crystal	system	functional	remark	Ge 3d5/2 core-level binding energy (CLBE, from the surface's pre-adsorption vacuum level, aligned to one measured peak) [eV]	ΔBE(Ge 3d5/2) vs. the substrate peak [eV]
pristine p(2×2)-reconstructed Ge(100) with buckled dimers	surface Ge atom (bonded to 3 Ge, and to Al of the adsorbate; 0.2 Å below the adsorbate-free surface's top heavy atom) beside intact adsorbed AlMe2(OiPr), surface coverage 0.78 nm⁻²	HSE06 ΔSCF on r2SCAN+rVV10 geometries	its lab check passed, but had no case like this; a 3p hole stands in for the 3d one	33.42	-0.41